Computed values

| crystal | symmetry | case | functional | result |
|---|---|---|---|---|
| rubidium indium hydride RbInH4 | I4_1/a | - | r2SCAN | formation energy -0.13 eV/atom |
| MnNi6Al5 intermetallic | Cmmm | - | r2SCAN | elastic constant (C11) 318 GPa; elastic constant (C12) 51.3 GPa; elastic constant (C13) 148 GPa; elastic constant (C22) 316 GPa; elastic constant (C23) 146 GPa; elastic constant (C33) 223 GPa |
| C16H13Cl2P | P-1 | - | r2SCAN+rVV10 | volume 11.0 Å³/atom |
| YScNiZn intermetallic | F-43m | - | r2SCAN | states at the Fermi level per eV per atom of its element (Y 4d) 0.60; states at the Fermi level per eV per atom of its element (Sc 3d) 0.60; states at the Fermi level per eV per atom of its element (Ni 3d) 0.45; states at the Fermi level per eV per atom of its element (Zn 3d) 0.010 |
| CrCo2ZnN | P4/mmm | - | r2SCAN | nearest neighbours (Co–N) 1.88 Å; nearest neighbours (Cr–N) 1.89 Å; nearest neighbours (Cr–Zn) 2.66 Å |
| titanium tin nitride Ti3SnN2 | P6_3/mmc | - | r2SCAN | permittivity at 633 nm (ε1) -7.9; permittivity at 633 nm (ε2) 21 |
| Sc4Zn2GaAl intermetallic | R-3m | - | r2SCAN | field gradient Vzz (Zn) 0.09 ×10²¹ V/m²; field gradient's asymmetry (Zn) 0.00; quadrupole coupling size (Zn) 0.277 MHz; highest NQR line (Zn) 0.083 MHz; field gradient Vzz (Ga) 0.08 ×10²¹ V/m²; field gradient's asymmetry (Ga) 0.00 |
| Ba2UO10P2 | P-1 | - | r2SCAN | nearest neighbours (P–O) 1.51 Å; nearest neighbours (U–O) 1.80 Å; nearest neighbours (Ba–O) 2.63 Å |
| SnAgSb2Te4 | P2/m | 121Sb Mössbauer resonance | r2SCAN+rVV10 | mean isomer shift against InSb -5.53 mm/s |
| rubidium neodymium promethium sulfide Rb3Nd2PmS6 | C2/m | - | r2SCAN+rVV10 | nearest neighbours (Pm–S) 2.84 Å; nearest neighbours (Nd–S) 2.86 Å; nearest neighbours (Rb–S) 3.32 Å |
| Ca3Cu2Au4 intermetallic | C2/m | - | r2SCAN | shear modulus 22.8 GPa; Young's modulus 61.8 GPa; Poisson ratio 0.35; density 9.01 g/cm³; hydrostatic bulk modulus 66.5 GPa; universal anisotropy index 0.48 |
| mercury beryllium telluride Hg3BeTe4 | I-42m | - | r2SCAN+rVV10 | distance to the next valence band 0.00 eV |